formula  symmetry  system  theory  remark  result
monoclinic zirconium dioxide  -  point defect Pt_{Zr}, M_tot = 1 μ_B at q = -3, M_tot = 0 μ_B at q = -4, metastable state at q = -4  r²SCAN  one charge is never the lowest (negative U); it has rearranged away from the named sites; the host also self-traps holes; from an extrapolated curve; such barriers missed their lab check, and real ones can be far lower  ΔEb for hole capture, q = -4 (classical, from potential energy curves along the configuration coordinate) 1.90 eV; Marcus hole-capture barrier, q = -4 1.01 eV
perovskite SrZrO3 with 1 In substituting for Zr and 1 H interstitial per 8 formula units  -  most stable configuration found, fully relaxed, P1 symmetry, pseudocubic a ≤ b ≤ c  r2SCAN+rVV10  this method missed its lab check; the cell is polar, so this may be a frozen ferroelectric's response  soft phonon frequency for polarization along a 216 cm^-1; polar soft-mode frequency ωSM along b 216 cm^-1; frequency of the soft mode polarized along c 117 cm^-1; fraction of the a-axis ionic permittivity due to the soft mode 0.11; fractional soft-mode contribution to ε_ion along b 0.24; Δε_soft/ε_ion along c 0.14
vacancy-compensated Sc-doped Pca2₁ Hf0.75Zr0.25O2, Sc on 6.25% of cation sites and vacancies on 1.56% of O sites  -  stress-free, one Hf23Zr7Sc2O63 SQS, homogeneous ferroelectric reversal, oxygen shifting across the cation planes via the Pbcm phase  PBEsol  the same calculation in r2SCAN+rVV10 missed its lab check; real films switch at far lower fields  intrinsic Ec from the steepest slope of the path (forward) 17.9 MV/cm; ideal coercive field from the steepest point of the switching energy profile, backward 17.7 MV/cm
NiSi2 (nickel disilicide)  Fm-3m  randomly distributed substitutional Cl on Si sites, Si-site fraction 18%, overall site fraction 12.1/100, no phonons, direction-averaged  LDA + Kubo-Greenwood on PBEsol geometries  the lattice partly rebuilt itself on relaxing; a cell changed shape, which a film might not allow  ρ_res 203 μΩ-cm; residual electrical resistivity normalized by defect concentration 17 μΩ cm per % of sites
amorphous In-Ga-Zn oxide (In:Ga:Zn = 4:1:1)  -  In atom (with a share of the trapped electrons; neighbours O at 2.10, 2.16, 2.21 and 2.27 Å; nearest metal Ga at 2.73 Å; 1.8 Å from the defect) at an O vacancy (charge 0; the missing O was bonded to 2 In and 1 Ga; nearest metals Ga at 1.6 Å, In at 1.8 Å, In at 2.5 Å, In at 3.3 Å and In at 3.5 Å)  HSE06 on r2SCAN geometries  such values missed their lab check, which had only other elements; a learned potential made the glass  C_Q(¹¹⁵In) 169 MHz; quadrupolar asymmetry 0.76
dissociation of adsorbed (CH3)3CNH2 into adsorbed CH3C(CH2)(CH3)NH2 and H on Ru(0001) with 1.9 preadsorbed Cp ligands per nm²  -  in-plane cell area 1.59 nm²  rev-vdW-DF2  this method missed its lab check on clean surfaces' barriers  intrinsic activation energy of the surface step, from the adsorbed reactant 0.65 eV
reaction in which HF cleaves the Ti–N bond of TiF3-NHTi(OH)3, a model fragment of an oxidised titanium nitride surface, in an aqueous medium  -  pathway with the entering group first bound to the metal, at 1 M etchant with 3 more explicit waters  LC-ωPBE-D3(BJ)/SMD//B3LYP-D4  this method missed its lab check; includes the metal's uptake of water; the metal may hold too few waters; forms with a further bridge, which can be much lower, were left out  Gibbs free energy of the reactant complex relative to the separated reactants at 25 °C -80.6 kJ mol⁻¹; activation free energy ΔG‡ from the isolated reactants to TS1 at 25 °C (H transfer with formation of the Ti-F bond) -54.3 kJ mol⁻¹; free energy at 25 °C of the intermediate with the bond unbroken and a new non-aqua ligand on the metal centre, relative to the isolated reactants -107.6 kJ mol⁻¹; Gibbs energy at 25 °C of the second transition state, where the titanium–nitrogen bond breaks, referenced to infinitely separated reactants -69.4 kJ mol⁻¹; Gibbs free energy of the product complex relative to the separated reactants at 25 °C -157.5 kJ mol⁻¹
gaseous Te(NH2)(NEt2)⁺  -  doublet, cation of: amido(diethylamido)tellurium  ωB97X-D3(BJ)  the ion is at best metastable  zero-point energy EZP 4.513 eV
Mo–(CH3)3CN bond scission in surface-bound Mo((CH3)3CN)2Cl2, yielding Mo((CH3)3CN)Cl2* and (CH3)3CN*, on a (110) molybdenum surface with 24.0 coadsorbed B atoms per nm²  -  in-plane cell area 1.75 nm²  r2SCAN+rVV10//rev-vdW-DF2  the same calculation in rev-vdW-DF2 missed its lab check on clean surfaces' barriers; the barrier may be far too high, as the path may not begin at the reactant's lowest pose; the search may have missed a lower arrangement of the layer  Ea,app (from the gas-phase reactant) -1.19 eV
anatase titania  -  vacancy-assisted diffusion of substitutional S on O sites, path: the lowest for long-range travel, charge +2  HSE06  a rival form or path lies close; not checked against measurements  lowest principal value of the elastic dipole difference, saddle point minus orientation-averaged ground state (positive = expansive) -3.3 eV; ΔP2 (ΔP1 ≤ ΔP2 ≤ ΔP3), principal values of the saddle-point elastic dipole minus the orientation-averaged ground-state dipole, positive = expansive 4.6 eV; largest principal value of the saddle-point elastic dipole tensor relative to the orientationally averaged ground-state dipole tensor (positive for lattice expansion) 7.6 eV
amorphous InGaO_x (In/Ga = 3/1)  -  In atom (bonded to 6 O; 3.79 Å from the defect) at an O vacancy (charge 0; the missing O was bonded to 2 In and 2 Ga; nearest metals Ga at 1.7 Å, In at 2.3 Å, Ga at 2.4 Å, In at 2.5 Å and Ga at 3.5 Å)  LAK on r2SCAN geometries  such values missed their lab check, which had only other elements; a learned potential made the glass; the structure isn't a minimum in HSE06; it may ionize in a larger cell  C_Q(¹¹⁵In) 65 MHz
surface reaction Hf(N(CH3)2)2(NH3)* → Hf(N(CH3)2)2* + NH3* on HfN(100) with mixed Hf/N termination  -  -  harmonic transition-state theory on rev-vdW-DF2  this method missed its lab check on barriers; only an estimate, as no saddle converged  log10 of the forward rate constant in s⁻¹ at 200 °C 3.8; log10 of the forward rate constant in s⁻¹ at 300 °C 5.4; log10 of the forward rate constant in s⁻¹ at 400 °C 6.6; log10 of the site-normalized backward rate constant in s⁻¹ at unit coverages, 300 °C 4.8
HfO2/SiO2/Si0.75Ge0.25(001) (channel strained to Si)  -  Si atom (bonded to 1 H at 1.47 Å, 2 Si at 2.31 to 2.33 Å and 1 Ge at 2.39 Å; bonded to the added H; 1.5 Å into the Si0.75Ge0.25 from the Si0.75Ge0.25/SiO2 interface at the channel's upper face) at a Si vacancy with added 4 H (charge 0; 3.0 Å into the Si0.75Ge0.25 from the Si0.75Ge0.25/SiO2 interface at the channel's upper face) in a stack  r2SCAN ΔSCF on HSE06 geometries  atoms' shifts narrowly missed their lab check; one small model of the interface; the alloy is an ordered stand-in; the frozen core made Si's shifts 12% too large in test molecules  EB(Si 2p) − ⟨EB⟩(Si 2p inside defect-free Si0.75Ge0.25) -0.10 eV
a free-standing (-111) film of 6 cation layers cut from monoclinic (P21/c) HfO2  -  2×1 cell, bare, doped with 2 Al for Hf and 1 O vacancy per 87 Å² cell, dopants in the outermost cation layer  r2SCAN+rVV10  not checked against measurements  average bond-vector distortion on doping, cation layer 1 counted from the dopant side 0.43 Å; average bond-vector distortion on doping, cation layer 2 counted from the dopant side 0.14 Å; average bond-vector distortion on doping, cation layer 3 counted from the dopant side 0.06 Å; average bond-vector distortion on doping, cation layer 4 counted from the dopant side 0.02 Å; average bond-vector distortion on doping, cation layer 5 counted from the dopant side 0.01 Å; average bond-vector distortion on doping, cation layer 6 counted from the dopant side 0.01 Å
alpha-quartz silicon dioxide  P3221  H_{i}-V_{O} associate, M_tot = 1 μ_B at q = 0, M_tot = 0 μ_B at q = -1, metastable state at q = 0  DD-r2SCAN  one charge is never the lowest (negative U); other motions may carry the capture; one vibration describes it poorly; such barriers missed their lab check, and real ones can be far lower  Marcus barrier for electron capture in charge state 0 0.07 eV
single-layer H-WTe2 atop a polar single layer of α-In2Se3-structured Ga2S3  -  1×1 on 1×1 cells, the polar layer strained to fit, the polar layer's dipole away from H-WTe2, which lies on its sixfold side  r2SCAN+rVV10  not checked against measurements  valence band edge Ev(K) relative to the vacuum above the top surface -4.900 eV; layer-projected weight of the valence band maximum (VBM) on layer 1 from the bottom 1 %; layer-projected weight of the valence band maximum (VBM) on layer 2 from the bottom 99 %; EC(M) − E_vac,top -4.743 eV; proportion of the conduction-band-edge state localised in layer 1 from the bottom 96 %; proportion of the conduction-band-edge state localised in layer 2 from the bottom 4 %
Mo substituting for Co at the coincidence interface of Si-terminated CoSi2(111) with β-Si3N4(0001)  -  areal solute density 1/0.49 nm⁻², commensurate 4:1 surface cells, θ = 0°, ε(Si3N4) = -1.2%, -1.2%  PBEsol  not checked against measurements; an idealized interface, with no sites tried inside the Si3N4; depends on the coverage, as the cell is narrow  segregation energy from its most stable form, off the lattice sites beside an empty Co site, in bulk CoSi2 (negative if bound) (most stable site) -1.06 eV
adsorbate-free Rh(111) surface  -  ordered monolayer of the thiol C6H5F9S (R-SH → RS* + ½ H2, R = 1H,1H,2H,2H-perfluorohexyl), coverage 2.3 molecules nm⁻², 1 per surface cell  rev-vdW-DF2  this kind of calculation missed its lab check; such changes were mostly too negative  ΔΦ -0.09 eV
Si3H8* → SiH3SiH2* + SiH3* on I-precovered, Si-terminated Mo3Si(110) (5.9 I/nm²)  -  in-plane cell area 1.35 nm²  rev-vdW-DF2  this method missed its lab check on clean surfaces' barriers; it may split as it lands; the layer rearranges into a higher form than its reference, and a lower one may exist; no saddle, and the path may rise further  forward barrier on the proposed reaction coordinate, measured from the adsorbed reactant 1.56 eV
aqueous conversion of [Zn(C5H7O2)2(H2O)2] (octahedral, singlet, ligand bound by 4 carbonyl O) to [Zn(C5H7O2)2] (tetrahedral, singlet, ligand bound by 4 carbonyl O)  -  balanced by liquid water; ligand, in any protonation state: acetylacetonate  LC-ωPBE-D3(BJ)/SMD//B3LYP-D4 with no outer waters  not checked against measurements  standard Gibbs energy difference (products − reactants) at 25 °C -13.8 kJ mol⁻¹
the aqueous cleavage of the Si-Si bond of SiH(SiH3)2-SiH3 (a cluster model of silicon) by HF  -  2 further explicit waters, etchant at 1 mol/L, direct path with no adduct  DLPNO-CCSD(T)/CBS//B3LYP-D4 plus ωB97M-V/SMD solvation  this method missed its lab check; the change with temperature is unreliable  log₁₀(k_TST/s⁻¹) per bond (80 °C, [etchant] = 1 M) -11.4
m-hafnia  -  point defect Sc_{Hf}, charge +1, spin 1, about C1 symmetry, nucleus: Hf with 7 O at 2.04 to 2.24 Å, 2.16 Å from the atom with the most spin  r2SCAN on HSE06 geometries  a lower, rearranged state exists  Voronoi atomic spin population ρ -0.013 electrons
Ta5N6  P63/mcm  Co_{i} diffusion  r²SCAN  -  Bader charge on Co at the saddle point 0.90 e; transition-state cobalt magnetic moment 1.87 Bohr magnetons; saddle-point relaxation volume 8.7 Å³; shortest Co–N separation in the transition-state geometry 2.10 Å
Co/Mg(0001) (single adatom, B step, triangular microfacet)  -  -  RPBE  the same calculation in r2SCAN+rVV10 missed its lab check on barriers; the adatom is metastable, as it's lower once it enters or rearranges the surface  migration barrier on the upper terrace, by hopping 0.024 eV; energy barrier for hops parallel to the step, at its lower edge 0.242 eV; Ea for step descent by hopping (initial state at the upper step edge) 0.412 eV; step-edge (Ehrlich–Schwoebel) barrier for interlayer hopping, descent saddle minus terrace saddle 0.287 eV; step-descent barrier by exchange, from the upper step edge 0.000 eV; Ehrlich-Schwoebel (ES) barrier, exchange mechanism, as descent saddle minus terrace saddle -0.125 eV
Si (silicon)  -  Si_{i}-As_{Si} associate, N↑ − N↓ equivalent to 0 μB at q = +1 and 1 μB at q = 0  r²SCAN  it has rearranged away from the named sites  mass-weighted atomic displacement between the relaxed +1 and 0 charge states 6.90 amu^½ Å; max. atomic displacement, +1/0 0.66 Å
β-Si3N4(0001) with 6.0 NH2/nm² and 6.0 NH/nm²  -  band of the rock of NH2 bonded to Si (the lower in wavenumber of 2 such; one mode per cell) at the reacting site after the step N-MoF5* + N2H4 → N-MoF4(NHNH2)* + HF (earlier: MoF6 binds at N-H and loses F as HF; one surface proton had also moved), in-plane cell area of 1.5 nm²  PBEsol  not checked against measurements; the product may have lower forms; rough, from few k-points  infrared band strength per cell, summed over the two in-plane axes 380 km/mol
hexagonal lanthana  -  point defect Mn_{La}, charge -1, spin 5/2, about C3v symmetry, nucleus: La with 7 O at 2.37 to 2.82 Å, 3.91 Å from the atom with the most spin, mean of 6 alike  DD-PBE0 on HSE06 geometries  hardly checked against measurements for such a metal; the isotropic part lacks core polarization  isotropic hyperfine constant a_iso of ¹³⁹La 0.41 MHz; anisotropic ¹³⁹La hyperfine coupling constant b (A∥ = a + 2b) 0.14 MHz
water attack facilitated by NH3(aq) on the SiN_x model cluster Si(NHSiH3)2(NH2)-NHSiH3 with rupture of the Si–N bond  -  microsolvated by 3 extra waters, 1 mol/L etchant, associative route  LC-ωPBE-D3(BJ)/SMD//B3LYP-D4  this method missed its lab check; ωB97M-V's Si-N barriers are far below those from measured etch rates  ΔG‡(25 °C, largest rise from reactants or any earlier minimum) 63.6 kJ mol⁻¹; log₁₀(k_TST/s⁻¹) per bond (25 °C, [etchant] = 1 M) 1.6
Si2N2O (disilicon dinitride oxide)  -  primary knock-on oxygen atom, sinoite structure, axes c < b < a, PKA bonded to 2 Si, 200-atom supercell, 0 K, recoil about 3° off [100] and 18° from the nearest bond direction, impact parameter 0.5 Å to the Si atom 1.6 Å ahead, single trajectory at 35.7 eV PKA energy  PBEsol on r2SCAN geometries  not checked against measurements  highest potential energy of any trajectory frame, referenced to the ideal crystal 25.97 eV
InAl7N8  Cm  point defect Li_{Al}, ordered alloy, Wyckoff position 2a, coordinated by 4 N at an average distance of 1.91 Å  DD-RSH-CAM  -  (4+/3+) transition level above the valence band 0.71 eV; (4+/3+) transition level below the conduction band 4.50 eV; (3+/+) transition level above the valence band 0.74 eV; (3+/+) transition level below the conduction band 4.48 eV; (+/0) donor level above the valence band 0.81 eV; donor ionization energy (+/0) 4.40 eV
amorphous Ga-Zn oxide (Ga:Zn = 1:5)  -  Zn atom (bonded to 4 O; 3.64 Å from the defect) at interstitial H (charge +1; as a hydroxyl; nearest metals Zn at 2.3 Å, Zn at 2.5 Å, Zn at 2.5 Å, Zn at 2.6 Å and Zn at 2.7 Å)  r²SCAN  such values missed their lab check; a learned potential made the glass; the sign means little, as η is near 1  ⁶⁷Zn NMR quadrupolar coupling parameter C_Q -16.0 MHz; quadrupolar asymmetry 0.95
Li_W in a-W39Si23N38  -  mean of the per-site values  RPBE on r2SCAN geometries  not checked against measurements; a learned potential made the glass; sites were chosen for an easy hop of the host's atom  vacancy-mediated migration barrier into an adjacent W vacancy 0.23 eV